First-principles data

We ran HSE06 hybrid DFT on fcc aluminum (uniaxial strain ∥ [111]: -3.6%, transverse dimensions constant) and found that its density of electronic states g(E) within roughly 0.2 eV on either side of the Fermi level is 0.330 states/eV per atom, its ⟨v_F⟩ is 16.63 10⁵ m/s and its axial stress under uniaxial loading (tensile positive) is -5.885 GPa.
When MoB3 (molybdenum triboride) (R-3m) is calculated with HSE12s, the density of electronic states g(E) within roughly 0.2 eV on either side of the Fermi level is 0.098 states/eV per atom.